Calculated properties

| crystal | theory | remark | net moment [μB per atom] |
|---|---|---|---|
| brownmillerite-type dicalcium ferrite | LAK | in its own antiferromagnetic order | 0.00 |